{"formula": "Cu occupying the Ru sublattice at the Σ9 (221)[1-10] symmetric tilt boundary of CsCl-structured RuAl", "case": "1.25 solute atoms per nm²", "xc": "DFT (r2SCAN)", "shortest Cu-Al distance [Å]": 2.63, "shortest Cu-Ru distance [Å]": 2.75, "Bader charge of the Cu solute [e]": -0.48, "expansion normal to the boundary, relative to the clean one [Å]": 0.02}
{"formula": "L12 Al3Sc Σ5 (210)[001] symmetric tilt boundary with Cu replacing Al", "case": "2.68 solute atoms per nm²", "xc": "DFT (r2SCAN)", "shortest Cu-Al distance [Å]": 2.42, "expansion normal to the boundary, relative to the clean one [Å]": -0.21}